* initially clean wurtzite ZnO(10-10) surface after adsorption of 6.0 HCl molecules per nm², 1.34 nm² surface cell: HSE06//r2SCAN+rVV10 E_VBM − E_vac for the upper half of the slab -8.41 eV, conduction band edge of the slab's upper half on the absolute (vacuum) scale -5.63 eV